DFT results

At the LDA level, the (010) facet of Rb2P2MnS6 (No. 14) (12.2 Å thin film) shows a calculated E_gap of 1.23 eV.
According to HISS, the (10-11) facet of Ta3Mo4 (No. 166) (11.4 Å thin film) has a calculated E_gap of 0.00 eV.
According to HSEsol, the (010) facet of Ni2SeTe2 (No. 2) (10.6 Å thin film) has a calculated E_gap of 0.00 eV.
At the HSE06 level, the (110) surface of WMn2Si (Fm-3m) (10.1 Å film) shows a calculated E_gap of 0.00 eV.
At the HSEsol+SOC level, the (10-10) facet of Mg6In2Ga (No. 189) (6.9 Å thin film) shows a calculated E_gap of 0.00 eV.
According to r²SCAN+D4, AgIn2SbTe2 (No. 36) has a calculated E_gap of 0.23 eV.
According to HSE06, a (001)-cut slab of Ba3Au2Ge4 (~9 Å thick, indexed on the ordered crystal's axes, outermost Ba replaced by Sr) has a calculated E_gap of 0.00 eV.
At the SOGGA level, a 2D sheet of HfSnS2Te2 (No. 10) (2-layer) shows a calculated E_gap of 0.00 eV.
According to HSE03, the (100) facet of MnZn2N3 (No. 36) (14.1 Å thin film) (remark: not the ground state) has a calculated E_gap of 0.78 eV.
At the r2SCAN level, a (100)-cut slab of WAgCu (approximately 11 Å thick, with Ru on the outermost Ag sites) shows a calculated E_gap of 0.00 eV.
At the HSE06 level, the (11-20) facet of Zr3TaC2N2 (No. 166) (4.8 Å thin film) shows a calculated E_gap of 0.00 eV.
At the HSE06 level, CoCu3Ni (No. 8) (remark: doubtful: the cell isn't fully relaxed) shows a calculated E_gap of 0.00 eV.
At the HSE12s level, Rb5H3Cl2 (No. 12) shows a calculated E_gap of 4.08 eV.
At the HSE06 level, the (100) facet of Zr2AuAl2 (No. 127) (16.4 Å thin film) shows a calculated E_gap of 0.00 eV.
According to HSE06, MgAs4 (No. 14) has a calculated E_gap of 0.70 eV.
According to HSE06, Lu2SnGeO7 (No. 74) has a calculated E_gap of 4.72 eV.
According to vdW-DF, SnGeO3 (No. 148) has a calculated E_gap of 2.23 eV.
According to HSE06, the (100) facet of Hg2Zn3Se5 (No. 44) (4.1 Å thin film) has a calculated E_gap of 2.64 eV.
At the MGGAC level, Au3Sn2Ge2 (No. 12) shows a calculated E_gap of 0.00 eV.
At the HSE06 level, a 2D sheet of MnC2O6 (No. 148) (2-layer) shows a calculated E_gap of 3.33 eV.
According to HSE06, the (100) facet of In3Al2P2As3 (No. 44) (6.2 Å thin film) has a calculated E_gap of 0.93 eV.
According to optPBE-vdW, the (110) facet of plutonium diantimonide (No. 64) (4.3 Å thin film) has a calculated E_gap of 0.00 eV.
According to HSE06, the (100) facet of LaCu2GaSn (No. 129) (8.7 Å thin film) has a calculated E_gap of 0.00 eV.
According to HSE12, a (110)-cut slab of iron tetraphosphide (approximately 9 Å thick, with As on the outermost P sites) has a calculated E_gap of 1.81 eV.